Computed values

[GGA-PBE] SrPt₂ (space group No. 227), V_Sr⁰, 24-atom cell, Pt-rich: defect formation enthalpy ΔH_f = -0.64 eV